First-principles data

* Ni₂SiO₄ [Fd3̄m, no. 227], Fe incorporated on the Ni sublattice, sublattice concentration 1/8: BEEF-vdW (remark: doubtful: it includes the strain energy of another functional's geometry) ΔE_sub -0.52 eV
* CaSnO₃ [Pnma, no. 62], Na incorporated on the Ca sublattice, sublattice concentration 1/8: MACE-MPA-0 (machine-learned potential) ΔE_sub 3.82 eV
* Rb₂VCl₄Br₂ [I4/mmm, no. 139], Ba incorporated on the Rb sublattice, sublattice concentration 1/8: MACE-MPA-0 (machine-learned potential) ΔE_sub -2.94 eV
* AgBO2 [C2/m], Si substituting for B, 1 in 8: DFT-r2SCAN ΔE_sub 1.10 eV
* Hf₅Si₃ [P6₃/mcm, no. 193], Ca incorporated on the Hf sublattice (15-fold site), sublattice concentration 1/20: DFT-HSE06 ΔE_sub 1.50 eV
* ordered Ba₀.₈₇₅Ca₀.₁₂₅ [Fm3̄m, no. 225], Hf incorporated on the Ca sublattice, sublattice concentration 1/4: PET-OMat-S (machine-learned potential) ΔE_sub 2.78 eV
* MgZn₅SeTe₅ [P1, no. 1], Ga incorporated on the Zn sublattice (site 1 of 5), sublattice concentration 1/10: DFT-HSE06 (remark: doubtful: it includes the strain energy of another functional's geometry) ΔE_sub 1.39 eV
* Ag₂Te₂S [P1̄, no. 2], Bi incorporated on the Te sublattice (next to 3 Ag and 1 Te), sublattice concentration 1/12: DFT-HSE06 ΔE_sub 0.34 eV
* Cd2GeAs4 [Pnma], Hf substituting for Cd, 1 in 8: DFT-HSE06 (remark: doubtful: it includes the strain energy of another functional's geometry) ΔE_sub 0.49 eV
* RuO₃ [P6₃22, no. 182], P incorporated on the O sublattice, sublattice concentration 1/18: OFR2 (remark: doubtful: it includes the strain energy of another functional's geometry) ΔE_sub -1.80 eV
* TaP [I4₁md, no. 109], Mo incorporated on the Ta sublattice, sublattice concentration 1/18: DFT-r2SCAN ΔE_sub 0.77 eV
* CaIr₂Sn₂ [Cmme, no. 67], Sr incorporated on the Ca sublattice, sublattice concentration 1/6: r2SCAN+SOC (remark: doubtful: it includes the strain energy of another functional's geometry) ΔE_sub -0.09 eV
* ZrAuGe2 [C2/m], Hg substituting for Au, 1 in 8: DFT-HSE06 (remark: doubtful: it includes the strain energy of another functional's geometry) ΔE_sub 0.47 eV
* Ga2AlAsSb2 [Pm], In substituting for Ga (site 1 of 4), 1 in 8: BEEF-vdW (remark: doubtful: it includes the strain energy of another functional's geometry) ΔE_sub 0.44 eV
* Mg₂IrAl₃ [R3̄m, no. 166], Ag incorporated on the Ir sublattice, sublattice concentration 1/8: DFT (LDA) (remark: doubtful: it includes the strain energy of another functional's geometry) ΔE_sub 1.94 eV
* TiSi₂C₃ [Imm2, no. 44], Ga incorporated on the Si sublattice, sublattice concentration 1/10: LAK (remark: doubtful: it includes the strain energy of another functional's geometry) ΔE_sub 2.44 eV
* PtCuAl₆ [Pmmm, no. 47], Si incorporated on the Al sublattice (site 1 of 3), sublattice concentration 1/24: DFT-HSE06 ΔE_sub 0.51 eV
* Cu2ZnSnSe4 [I-42m], As substituting for Cu, 1 in 10: r2SCAN+SOC (remark: doubtful) ΔE_sub 2.90 eV
* Bi₂S₃O₁₂ [C2/c, no. 15], Nb incorporated on the S sublattice (site 1 of 2), sublattice concentration 1/6: DFT-HSE06 (remark: doubtful: it includes the strain energy of another functional's geometry) ΔE_sub -1.56 eV
* AsS₂ [P2₁, no. 4], Ir incorporated on the As sublattice (site 3 of 4), sublattice concentration 1/8: rVV10 ΔE_sub 0.55 eV
* rutile IrO₂, As incorporated on the O sublattice, sublattice concentration 1/16: DFT-r2SCAN (remark: doubtful) ΔE_sub 4.06 eV
* LaCoNiAs2 [Cmme], Si substituting for As (4-fold site), 1 in 12: r2SCAN+SOC ΔE_sub 0.30 eV
* ZnN₆ [P1, no. 1], Al incorporated on the Zn sublattice, sublattice concentration 1/4: DFT-r2SCAN (remark: doubtful: the cells may differ in a second way, such as a distortion that only some of them made, so their differences needn't come from the stated change) ΔE_sub -0.47 eV
* Zr₂PdNi₃Al₂ [P3m1, no. 156], Sn incorporated on the Al sublattice (next to 3 Ni and 3 Pd), sublattice concentration 1/8: MS0 (remark: doubtful: it includes the strain energy of another functional's geometry) ΔE_sub 0.44 eV
* Cu₂CdGeSe₃Te [Cm, no. 8], S incorporated on the Te sublattice, sublattice concentration 1/4: SevenNet-l3i5 (machine-learned potential) ΔE_sub -0.37 eV
* Mg2GeO4 [Fd-3m], In substituting for Ge, 1 in 8: DFT-PBEsol ΔE_sub 3.21 eV
* Na₄MgGe₂Se₆ [C2, no. 5], K incorporated on the Na sublattice (site 4 of 4), sublattice concentration 1/8: MACE-MPA-0+D3(BJ) (machine-learned potential) ΔE_sub -0.01 eV
* PdF₄ [I4₁md, no. 109], Au incorporated on the Pd sublattice, sublattice concentration 1/8: DFT-PBEsol ΔE_sub 1.84 eV
* Y₃CuAl₃ [P1̄, no. 2], Si incorporated on the Al sublattice (next to 2 Al), sublattice concentration 1/12: DFT-PBEsol ΔE_sub -1.23 eV
* karrooite (MgTi2O5) [Cmcm], Ir substituting for Ti, 1 in 12: r2SCAN+rVV10 ΔE_sub 8.87 eV
* Cu3SbSe4 [I-42m], Te substituting for Sb, 1 in 4: vdW-DF-cx (remark: doubtful: it includes the strain energy of another functional's geometry) ΔE_sub 0.87 eV
* ZrTiSn [P4/nmm, no. 129], Ta incorporated on the Zr sublattice, sublattice concentration 1/8: DFT-PBEsol ΔE_sub 1.39 eV